* gas-phase dissociative ionization e⁻ + HfCpMe3 → HfMe3⁺ + Cp + 2 e⁻: ωB97M-V//ωB97X-D3(BJ) (remark: not checked against measurements) 0 K thermochemical threshold energy 10.98 eV
* a-In–Ga–Zn–O with cation ratio In:Ga:Zn = 2:1:1, O atom (neighbours Ga at 2.01 Å (which has 4 O), In at 2.14 Å (6 O), In at 2.23 Å (5 O), In at 2.35 Å (6 O); 2.87 Å from the defect) at an O vacancy (charge +1; the missing O was bonded to 1 In, 1 Ga and 1 Zn; nearest metals Ga at 1.8 Å, In at 2.3 Å, Zn at 2.6 Å, Ga at 3.4 Å and Zn at 3.5 Å): LAK on r²SCAN geometries (remark: a learned potential made the glass; it may ionize in a larger cell; this form is never the stable one in HSE06) local s spin magnetization inside the PAW sphere 0.007 electrons, np↑ − np↓ within the atomic PAW sphere 0.042 electrons
* α-cristobalite SiO2(101) with 4.9 single silanols per nm², band of the O-H stretch of OH bonded to Si (the higher in wavenumber of 2 such; one mode per cell) at the reacting site before the step O-SiH2I* + H2O → O-SiH2(OH)* + HI (earlier: SiH2I2 binds at O-H and loses I as HI), 1.6 nm² cell: PBEsol (remark: not checked against measurements; rough, from few k-points) infrared band strength per cell, summed over the two in-plane axes 1.8 km/mol
* otherwise clean Si(001)-2×1 in which one Ge atom sits in the nearest like top site that has no bond to the site, reaction SiH2Cl* → SiH2* + Cl* (decomposition of an adsorbed fragment; the group's Cl moves to a surface Si atom that is three or more bonds from its site, and its Si atom bonds to a surface Si atom that is two bonds from its site) at the two atoms of one dimer (Si-SiH2Cl and Si-Cl), slab model with a 2.36 nm² lateral cell: r²SCAN+rVV10 (remark: not checked against measurements) ΔEr to the product at the lowest-energy site found -0.94 eV
* Ni segregated at the Σ5 (210)[001] symmetric tilt grain boundary in bcc Mo, one Mo atom replaced by solute per 0.89 nm² of GB, 0.3 Å from the boundary plane: r2SCAN (remark: this method missed its lab check) ΔE_seg (bulk Mo substitutional reference, negative = exothermic segregation) -1.54 eV
* aluminum- and cerium-doped Pca2_1 Hf0.5Zr0.5O2 with the two dopants on 12.5% and 6.25% of the cation sites respectively and 3.12% of the O sites vacant for charge compensation, zero stress, single Hf13Zr13Al4Ce2O62 SQS, single domain, axis 1 ∥ long axis, axis 3 ∥ P (fluorite reference): r²SCAN+rVV10 e33 (clamped-ion) 0.50 C/m², ionic contribution to the piezoelectric coefficient e33 -2.61 C/m², clamped-ion elastic modulus C33 429 GPa
* amorphous InGaZnO4, Zn atom (neighbours O at 1.90, 2.02, 2.03, 2.15 and 2.35 Å; nearest metal Zn at 2.72 Å; 3.85 Å from the defect) at interstitial H (charge 0; as H on metal; nearest metals Zn at 1.7 Å, Ga at 2.2 Å, Zn at 2.8 Å, Ga at 2.8 Å and Ga at 3.0 Å): HSE06 on r²SCAN geometries (remark: a learned potential made the glass; this form is never the stable one in HSE06) local s spin magnetization inside the PAW sphere -0.001 electrons, np↑ − np↓ within the atomic PAW sphere -0.001 electrons, net spin of d character in the atom's projector augmented-wave sphere 0.003 electrons
* interface-adjacent H interstitial in the Al2O3/GaN(0001) heterostructure, in GaN, 1.3 Å from the Ga-face GaN(0001)/Al2O3 interface (no. 1), bonded to 1 N for q = +1 and 1 Ga for q = -1: TASK (remark: one site in one model; its depth differs with its charge; the same calculation in HSE06 missed its lab check) +1/-1 CTL relative to the GaN VBM 2.07 eV
* vacancy-compensated Y-doped ZrO2 in the antipolar Pbca structure, 12.5% Y on cation sites, 3.12% V_O on O sites, fully relaxed, single Zr28Y4O62 SQS: LDA (remark: not checked against measurements; a more distorted form of the stress-free polar phase is lower) E − E_Pca2_1 -20.7 meV per formula unit
* dissociative attachment process e + SnH3 → H + SnH2⁻ in the gas phase: ωB97M-V//ωB97X-D3(BJ) (remark: not checked against measurements) 0 K thermochemical threshold energy 0.90 eV
* ZB AlN containing 16.7% zinc and 16.7% zirconium (cation basis), fully relaxed, single Al32Zn8Zr8N48 SQS: r²SCAN+rVV10 volume per cation 22.80 Å3
* diamond cubic elemental silicon (Fd-3m, no. 227), germanium–nitrogen complex (Ge(Si)–N(Si)), charge 0, spin 1/2, about C3v symmetry, nucleus: Ge with 3 Si at 2.37 Å, part of the defect and with the most spin: HSE06 (remark: sensitive to the k-mesh; the isotropic part lacks core polarization) ⁷³Ge principal hyperfine coupling constant of smallest magnitude -79.6 MHz, ⁷³Ge A-tensor principal component (second largest in magnitude) -79.6 MHz, largest-magnitude principal value of the ⁷³Ge hyperfine tensor -155 MHz
* an isolated pair of neutral Be and Pb atoms, lowest electronic state found, head-on collision, by centre-of-mass energy: scalar-relativistic MP2 (remark: not checked against measurements) r_min at 300 eV 0.623 Å, r_min at 1000 eV 0.4068 Å
* sphalerite zinc(II) selenide, boron replacing selenium: HSE06 nearest-neighbor B-Zn distance (charge state +1) 2.04 Å, displacement of B from the lattice site in charge state +1 0.74 Å, nearest-neighbor B-Zn distance (charge state 0) 2.05 Å, displacement of B from the lattice site in charge state 0 0.50 Å, nearest-neighbor B-Zn distance (charge state -1) 2.06 Å, displacement of B from the lattice site in charge state -1 0.09 Å
* nickel monosilicide (Pnma, no. 62), isolated 0.67 nm thick (010) slab, 4-atomic-layer slab, ordered F adsorption on the top side at a coverage of 3.5 × 10¹⁴ atoms/cm²: RPBE on rescaled r²SCAN geometries (remark: this method missed its lab check on elements' work functions) average work function of the top and bottom surfaces 4.90 eV
* unsupported (-101) nanosheet comprising 8 cationic layers of m-HfO2 (P21/c), 3 H2O adsorbed on each surface per 35 Å² cell: r²SCAN+rVV10 (remark: the same calculation in HSE06 missed its lab check; sensitive to the arrangement of H; the k-mesh can miss a band edge) ionization energy from the bulk VBM at the surface with the higher vacuum level 6.38 eV, IP (bulk VBM, lower-vacuum-level side) 6.32 eV